Calculated properties

With DFT-PBEsol, we obtain for Cu2InAlS4 [I-42m] an electron effective mass of 0.13 electron masses.
Calculations on cubic Cu₂Sn [Fd3̄m] with DFT (LDA) yield a formation energy of 0.05 eV per atom.
With DFT (LDA), we obtain for rhombohedral CdNiC₂O₆ [R3̄] a largest spin moment on one atom of 1.558 μB.
With DFT-PBEsol, we obtain for trigonal ZnHgSe₂ [P3m1] a shear modulus (Hill average) of 18.50 GPa, a Young's modulus (Hill average) of 49.99 GPa, an elastic constant C11 of 76.95 GPa, an elastic constant C12 of 43.53 GPa, an elastic constant C13 of 39.66 GPa and an elastic constant C33 of 106.2 GPa.